Computed values

* Ru$_{2}$Al$_{3}$ (space group I4/mmm, No. 139), at 2.5 GPa: HSE calculated band gap 0.00 eV